formula; system; functional; remark; vibrational frequency ν_min of He (lowest of 3 modes, fixed host) [cm^-1]; median of the three helium vibration frequencies in the frozen-host approximation [cm^-1]; vibrational frequency ν_max of He (highest of 3 modes, fixed host) [cm^-1]
additional He atom in a-WN; in one cell, at the most stable site, with nearby atoms N 2.18, N 2.20, N 2.40, W 2.68, W 2.81, W 2.93, W 3.00, W 3.01, W 3.07, W 3.10, W 3.28, W 3.40 Å away; r²SCAN; a learned potential made the glass; 206; 400; 661